With SG4, we obtain for ordered Mg0.25Cd0.25Hg0.5Se (space group I-42m) (+3% biaxial strain in the (110) plane, other dimensions held) (remark: doubtful: the gap is so narrow that the bands may be crossed or inverted) a computed bandgap of 0.03 eV.
With HISS, we obtain for NiS2 (space group P63mc) (-1.2% uniaxial strain along [11-20]) a computed bandgap of 0.00 eV. Experimentally, unstrained NiS2 (Pa-3) has a band gap of 0.27 eV.
Calculations on PdTl2F6 (space group P-3m1) with LDA yield a computed bandgap of 1.51 eV.
With BEEF-vdW, we obtain for Mn2CrI6 (space group C2/m) (+1% biaxial strain in the (001) plane, other dimensions held) a computed bandgap of 0.30 eV.